First-principles data

When HfAuAl (F-43m) is calculated with HSE06 hybrid DFT, the calculated E_gap is 1.05 eV.

When monoclinic C₆MoNb₂TaTi₂ (C2, No. 5) (biaxial ε_∥ = -1.5%, (001) plane) is calculated with GGA-PBEsol, the calculated E_gap is 0.00 eV.